Simulation summary

[PBEsol] trigonal Hg3Cd3S4Te2 (space group P3m1, no. 156): volume = 27.9 Å³/atom
[TM] cubic WV4Ti (space group F-43m, no. 216), +1% isotropic strain within the (001) plane: volume = 14.4 Å³/atom
[MACE-MPA-0+D3(BJ) (machine-learned potential)] monoclinic HfTeHBr (space group Cm, no. 8): volume = 20.1 Å³/atom
[BEEF-vdW] Ti4PAsBi2 (space group P2/m): volume = 20.1 Å³/atom